DFT results

| compound | system | theory | remark | result |
|---|---|---|---|---|
| non-crystalline Ga-Zn oxide of metal composition Ga:Zn = 1:1 | O atom (bonded to 2 Ga and 1 Zn; 2.94 Å from the defect) at an O vacancy (charge 0; the missing O was bonded to 1 Ga and 3 Zn; nearest metals Zn at 1.6 Å, Ga at 1.6 Å, Zn at 1.8 Å, Ga at 3.0 Å and Zn at 3.0 Å) | r2SCAN | not checked against measurements; a learned potential made the glass; with the core hole its sign may differ | initial-state oxygen 1s core-electron binding energy minus its mean value in the film without defects -0.14 eV; ΔEB(O 1s, initial state) with respect to the same site in the defect-free cell -0.13 eV |
| non-crystalline In-Ga oxide of metal composition In:Ga = 1:1 | O atom (bonded to 2 In and 1 Ga; 3.14 Å from the defect) at an O vacancy with one H 3.7 Å away (charge -1; as H on metal; the missing O was bonded to 1 In and 2 Ga; the metals nearest to the vacant site are In at 1.5 Å, In at 2.0 Å, In at 2.4 Å, In at 3.3 Å and Ga at 3.3 Å) | r2SCAN | not checked against measurements; a learned potential made the glass; it may ionize in a larger cell; metals trap two of the electrons, and in HSE06 such forms are almost never as stable as charge +1; without the cell's charged background, about 0.2 eV higher per unit of positive charge; with the core hole its sign may differ | initial-state oxygen 1s core-electron binding energy minus its mean value in the film without defects 0.14 eV; ΔEB(O 1s, initial state) with respect to the same site in the defect-free cell 0.12 eV |
| non-crystalline In-Zn oxide of metal composition In:Zn = 2:1 | O atom (bonded to 3 In and 1 Zn; 3.21 Å from the defect) at an O vacancy holding one H (charge -1; as H on metal; the missing O was bonded to 2 In and 2 Zn; nearest metals Zn at 2.1 Å, Zn at 2.2 Å, In at 2.5 Å, In at 2.5 Å and In at 3.2 Å) | r2SCAN | not checked against measurements; a learned potential made the glass; the structure isn't a minimum in HSE06; it may ionize in a larger cell; metals trap two of the electrons, and in HSE06 such forms are almost never as stable as charge +1; includes a lasting rearrangement of the glass; without the cell's charged background, about 0.2 eV higher per unit of positive charge; with the core hole its sign may differ | initial-state oxygen 1s core-electron binding energy minus its mean value in the film without defects 0.15 eV; ΔEB(O 1s, initial state) with respect to the same site in the defect-free cell 0.48 eV |
| non-crystalline In-Ga oxide of metal composition In:Ga = 2:1 | O atom (neighbours Ga at 1.93 Å (which has 5 O), In at 2.12 Å (6 O), In at 2.23 Å (6 O), In at 2.26 Å (6 O)), pristine structure from quench run 3 | r2SCAN | not checked against measurements; a learned potential made the glass | initial-state oxygen 1s core-electron binding energy minus its mean value in the film without defects -0.02 eV |
| am-Ga2O3 | O atom (bonded to 3 Ga; 2.86 Å from the defect) at an O vacancy with one H 2.3 Å away (charge -1; as H on metal; the missing O was bonded to 3 Ga; the metals nearest to the vacant site are Ga at 1.0 Å, Ga at 1.7 Å, Ga at 3.0 Å, Ga at 3.5 Å and Ga at 3.6 Å) | r2SCAN | not checked against measurements; a learned potential made the glass; metals trap two of the electrons; includes a lasting rearrangement of the glass; without the cell's charged background, about 0.2 eV higher per unit of positive charge; with the core hole its sign may differ | initial-state oxygen 1s core-electron binding energy minus its mean value in the film without defects -0.25 eV; ΔEB(O 1s, initial state) with respect to the same site in the defect-free cell 0.29 eV |
| amorphous Ga-Zn oxide (Ga:Zn = 1:5) | O atom (bonded to 4 Zn; 3.46 Å from the defect) at an O vacancy (charge +2; the missing O was bonded to 4 Zn; nearest metals Zn at 2.1 Å, Zn at 2.6 Å, Zn at 2.7 Å, Zn at 2.8 Å and Zn at 3.4 Å) | r2SCAN | not checked against measurements; a learned potential made the glass; without the cell's charged background, about 0.2 eV higher per unit of positive charge; with the core hole its sign may differ | initial-state oxygen 1s core-electron binding energy minus its mean value in the film without defects 0.24 eV; ΔEB(O 1s, initial state) with respect to the same site in the defect-free cell 0.11 eV |
| amorphous oxide with a metal composition of In:Ga:Zn = 1:1:2 | O atom (bonded to 2 In and 2 Zn; 2.88 Å from the defect) at an O vacancy holding one H (charge +1; as H on metal; the missing O was bonded to 1 Ga and 3 Zn; nearest metals Zn at 1.8 Å, Zn at 1.8 Å, Zn at 2.2 Å, Ga at 2.7 Å and Zn at 3.3 Å) | r2SCAN | not checked against measurements; a learned potential made the glass; without the cell's charged background, about 0.2 eV higher per unit of positive charge; with the core hole its sign may differ | initial-state oxygen 1s core-electron binding energy minus its mean value in the film without defects 0.09 eV; ΔEB(O 1s, initial state) with respect to the same site in the defect-free cell 0.01 eV |
| am-InGaZnO4 | O atom (bonded to 1 In, 1 Ga and 1 Zn; 3.64 Å from the defect) at an O vacancy holding one H (charge -1; as H on metal; the missing O was bonded to 2 Ga and 1 Zn; nearest metals Ga at 1.4 Å, Zn at 1.9 Å, Ga at 2.3 Å, Ga at 3.0 Å and Zn at 3.4 Å) | r2SCAN | not checked against measurements; a learned potential made the glass; it may ionize in a larger cell; metals trap two of the electrons, and in HSE06 such forms are almost never as stable as charge +1; without the cell's charged background, about 0.2 eV higher per unit of positive charge; with the core hole its sign may differ | initial-state oxygen 1s core-electron binding energy minus its mean value in the film without defects -0.61 eV; ΔEB(O 1s, initial state) with respect to the same site in the defect-free cell -0.23 eV |
| amorphous In-Ga-Zn oxide (In:Ga:Zn = 1:3:6) | O atom (bonded to 1 Ga and 3 Zn; 3.35 Å from the defect) at an O vacancy (charge 0; the missing O was bonded to 2 Ga and 2 Zn; nearest metals Ga at 1.5 Å, Zn at 1.6 Å, Zn at 2.3 Å, Ga at 2.7 Å and Ga at 3.5 Å) | r2SCAN | not checked against measurements; a learned potential made the glass; with the core hole its sign may differ | initial-state oxygen 1s core-electron binding energy minus its mean value in the film without defects -0.03 eV; ΔEB(O 1s, initial state) with respect to the same site in the defect-free cell 0.01 eV |
| amorphous oxide with a metal composition of In:Ga:Zn = 3:2:1 | O atom (bonded to 2 In and 1 Ga; 3.43 Å from the defect) at an O vacancy holding one H (charge -1; as H on metal; the missing O was bonded to 2 In and 1 Ga; nearest metals Ga at 1.9 Å, In at 2.3 Å, In at 2.3 Å, In at 3.3 Å and In at 3.5 Å) | r2SCAN | not checked against measurements; a learned potential made the glass; it may ionize in a larger cell; metals trap two of the electrons, and in HSE06 such forms are almost never as stable as charge +1; without the cell's charged background, about 0.2 eV higher per unit of positive charge; with the core hole its sign may differ | initial-state oxygen 1s core-electron binding energy minus its mean value in the film without defects -0.30 eV; ΔEB(O 1s, initial state) with respect to the same site in the defect-free cell 0.10 eV |
| amorphous In-Ga-Zn oxide (In:Ga:Zn = 2:3:1) | O atom (bonded to 1 In, 1 Ga and 2 Zn; 3.94 Å from the defect) at interstitial H (charge -1; as a hydroxyl; nearest metals In at 2.6 Å, In at 2.7 Å, In at 2.7 Å, In at 2.8 Å and In at 2.9 Å) | r2SCAN | not checked against measurements; a learned potential made the glass; it may ionize in a larger cell; metals trap two of the electrons, and in HSE06 such forms are almost never as stable as charge +1; includes a lasting rearrangement of the glass; without the cell's charged background, about 0.2 eV higher per unit of positive charge; with the core hole its sign may differ | initial-state oxygen 1s core-electron binding energy minus its mean value in the film without defects 0.10 eV; ΔEB(O 1s, initial state) with respect to the same site in the defect-free cell 0.00 eV |
| amorphous In-Ga-Zn oxide (In:Ga:Zn = 2:1:3) | O atom (bonded to 2 In and 1 Zn; 2.86 Å from the defect) at interstitial H (charge -1; as H on metal; nearest metals Zn at 1.6 Å, Zn at 1.7 Å, Zn at 2.8 Å, Zn at 2.8 Å and Ga at 3.0 Å) | r2SCAN | not checked against measurements; a learned potential made the glass; usually not the lowest form at this charge; without the cell's charged background, about 0.2 eV higher per unit of positive charge; with the core hole its sign may differ | initial-state oxygen 1s core-electron binding energy minus its mean value in the film without defects -0.43 eV; ΔEB(O 1s, initial state) with respect to the same site in the defect-free cell -0.16 eV |
| amorphous In-Zn oxide (In:Zn = 5:1) | O atom (bonded to 3 In; 3.28 Å from the defect) at an O vacancy (charge 0; the missing O was bonded to 4 In; nearest metals In at 1.9 Å, In at 1.9 Å, In at 2.3 Å, In at 2.4 Å and In at 3.8 Å) | r2SCAN | not checked against measurements; a learned potential made the glass; it may ionize in a larger cell; with the core hole its sign may differ | initial-state oxygen 1s core-electron binding energy minus its mean value in the film without defects 0.09 eV; ΔEB(O 1s, initial state) with respect to the same site in the defect-free cell -0.04 eV |
| non-crystalline Ga-Zn oxide of metal composition Ga:Zn = 5:1 | O atom (bonded to 3 Ga; 2.96 Å from the defect) at an O vacancy holding one H (charge +1; as H on metal; the missing O was bonded to 2 Ga and 1 Zn; nearest metals Ga at 1.6 Å, Zn at 2.3 Å, Ga at 2.8 Å, Ga at 2.8 Å and Ga at 3.2 Å) | r2SCAN | not checked against measurements; a learned potential made the glass; without the cell's charged background, about 0.2 eV higher per unit of positive charge; with the core hole its sign may differ | initial-state oxygen 1s core-electron binding energy minus its mean value in the film without defects -0.29 eV; ΔEB(O 1s, initial state) with respect to the same site in the defect-free cell 0.02 eV |
| non-crystalline Ga-Zn oxide of metal composition Ga:Zn = 2:1 | O atom (bonded to 2 Ga and 2 Zn; 3.15 Å from the defect) at interstitial H (charge +1; as a hydroxyl; nearest metals Zn at 2.4 Å, Ga at 2.5 Å, Ga at 2.8 Å, Ga at 2.8 Å and Ga at 2.9 Å) | r2SCAN | not checked against measurements; a learned potential made the glass; includes a lasting rearrangement of the glass; without the cell's charged background, about 0.2 eV higher per unit of positive charge; with the core hole its sign may differ | initial-state oxygen 1s core-electron binding energy minus its mean value in the film without defects 0.54 eV; ΔEB(O 1s, initial state) with respect to the same site in the defect-free cell 0.08 eV |
| non-crystalline In-Zn oxide of metal composition In:Zn = 1:3 | O atom (bonded to 4 Zn; 3.56 Å from the defect) at interstitial H (charge +1; as a hydroxyl; nearest metals Zn at 2.3 Å, Zn at 2.4 Å, Zn at 2.5 Å, Zn at 2.8 Å and In at 3.3 Å) | r2SCAN | not checked against measurements; a learned potential made the glass; includes a lasting rearrangement of the glass; without the cell's charged background, about 0.2 eV higher per unit of positive charge; with the core hole its sign may differ | initial-state oxygen 1s core-electron binding energy minus its mean value in the film without defects 0.09 eV; ΔEB(O 1s, initial state) with respect to the same site in the defect-free cell 0.12 eV |
| amorphous In-Ga-Zn oxide (In:Ga:Zn = 3:1:1) | O atom (neighbours Ga at 1.93 Å (which has 5 O), Zn at 2.08 Å (5 O), In at 2.18 Å (6 O), In at 2.34 Å (6 O)), defect-free, quenched sample 7 | r2SCAN | not checked against measurements; a learned potential made the glass | initial-state oxygen 1s core-electron binding energy minus its mean value in the film without defects -0.54 eV |
| non-crystalline In-Zn oxide of metal composition In:Zn = 1:2 | O atom (bonded to 2 In and 1 Zn; 3.22 Å from the defect) at an O vacancy holding one H (charge -1; as H on metal; the missing O was bonded to 3 In and 1 Zn; nearest metals In at 2.2 Å, In at 2.2 Å, Zn at 2.3 Å, In at 2.3 Å and In at 3.1 Å) | r2SCAN | not checked against measurements; a learned potential made the glass; it may ionize in a larger cell; metals trap two of the electrons, and in HSE06 such forms are almost never as stable as charge +1; without the cell's charged background, about 0.2 eV higher per unit of positive charge; with the core hole its sign may differ | initial-state oxygen 1s core-electron binding energy minus its mean value in the film without defects -0.26 eV; ΔEB(O 1s, initial state) with respect to the same site in the defect-free cell 0.08 eV |
| amorphous oxide with a metal composition of In:Ga:Zn = 1:4:1 | O atom (bonded to 2 Ga and 1 Zn; 3.66 Å from the defect) at interstitial H (charge +1; as a hydroxyl; nearest metals Ga at 2.3 Å, Ga at 2.4 Å, Zn at 2.5 Å, Zn at 2.6 Å and Ga at 3.1 Å) | r2SCAN | not checked against measurements; a learned potential made the glass; without the cell's charged background, about 0.2 eV higher per unit of positive charge; with the core hole its sign may differ | initial-state oxygen 1s core-electron binding energy minus its mean value in the film without defects -0.07 eV; ΔEB(O 1s, initial state) with respect to the same site in the defect-free cell 0.14 eV |
| amorphous oxide with a metal composition of In:Ga:Zn = 10:1:1 | O atom (bonded to 3 In and 1 Ga; 2.75 Å from the defect) at an O vacancy with one H 2.6 Å away (charge -1; as H on metal; the missing O was bonded to 3 In; the metals nearest to the vacant site are In at 1.9 Å, In at 2.2 Å, In at 2.3 Å, In at 2.9 Å and Zn at 3.2 Å) | r2SCAN | not checked against measurements; a learned potential made the glass; it may ionize in a larger cell; metals trap two of the electrons, and in HSE06 such forms are almost never as stable as charge +1; without the cell's charged background, about 0.2 eV higher per unit of positive charge; with the core hole its sign may differ | initial-state oxygen 1s core-electron binding energy minus its mean value in the film without defects 0.51 eV; ΔEB(O 1s, initial state) with respect to the same site in the defect-free cell 0.04 eV |
| amorphous oxide with a metal composition of In:Ga:Zn = 5:1:3 | O atom (bonded to 1 Ga and 3 Zn; 3.14 Å from the defect) at an O vacancy (charge +2; the missing O was bonded to 1 In, 1 Ga and 1 Zn; nearest metals Ga at 1.8 Å, Zn at 2.1 Å, In at 2.4 Å, Zn at 3.3 Å and In at 3.4 Å) | r2SCAN | not checked against measurements; a learned potential made the glass; without the cell's charged background, about 0.2 eV higher per unit of positive charge; with the core hole its sign may differ | initial-state oxygen 1s core-electron binding energy minus its mean value in the film without defects 0.16 eV; ΔEB(O 1s, initial state) with respect to the same site in the defect-free cell -0.18 eV |
| non-crystalline Ga-Zn oxide of metal composition Ga:Zn = 1:2 | O atom (bonded to 2 Ga and 1 Zn; 3.70 Å from the defect) at interstitial H (charge -1; as a hydroxyl; nearest metals Ga at 2.5 Å, Zn at 2.6 Å, Zn at 2.7 Å, Zn at 2.8 Å and Ga at 2.8 Å) | r2SCAN | not checked against measurements; a learned potential made the glass; metals trap two of the electrons, and in HSE06 such forms are almost never as stable as charge +1; without the cell's charged background, about 0.2 eV higher per unit of positive charge; with the core hole its sign may differ | initial-state oxygen 1s core-electron binding energy minus its mean value in the film without defects 0.00 eV; ΔEB(O 1s, initial state) with respect to the same site in the defect-free cell 0.20 eV |